DFT results

formula	space group	case	method	calculated bandgap [eV]	experimental value
ordered In0.5Al0.5N	P-6m2, hexagonal	on the lattice of ScAlN2	r2SCAN0	2.93	In0.5Al0.5N (alloy, wurtzite, P63mc): optical gap = 2.56 eV (film, sputtered on sapphire, degenerate n-type 10^20-10^21 cm-3, Burstein-Moss shifted)
FeCoB2	Pmc21, orthorhombic	-3.6% biaxial strain in the (001) plane, other dimensions held	vdW-DF-C09	0.00	-